| Compound | System | Theory | Remark | ΔG_RC relative to isolated reactants (T = 25 °C) [kJ/mol] | Gibbs free energy of the first transition state (Hf-F bond formation) relative to the separated reactants at 25 °C [kJ/mol] | ΔG of the intermediate vs. separated reactants (bond intact, new ligand other than H2O on the metal, 25 °C) [kJ/mol] | Gibbs free energy change ΔG on going from the separated reactants to the second TS (Hf–O scission) at 25 °C [kJ/mol] | Relative Gibbs energy of the post-reaction complex (25 °C, separated reactants as zero) [kJ/mol] |
|---|---|---|---|---|---|---|---|---|
| the aqueous cleavage of the Hf-O bond of Hf(OH)3-OY(OH)2(H2O) (a cluster model of doped or mixed HfO2) by F⁻ | 3 further explicit waters, etchant at 1 mol/L, a path on which the metal first binds the new group | LC-ωPBE-D3(BJ)/SMD//B3LYP-D4 | this method missed its lab check; includes the metal's uptake of water; the metal may hold too few waters; forms with a further bridge, which can be much lower, were left out | -80.0 | -43.0 | -101.3 | -50.9 | -81.8 |